DFT results

RbClO3 (No. 160) by B3LYP (remark: the highest of several in any direction) -> LO phonon at Γ 1012 cm⁻¹